Q: What does PBE give for TaNb$_2$TiCo$_8$ in P3m1, #156?
A: The net magnetization is 0.32 μ_B/atom.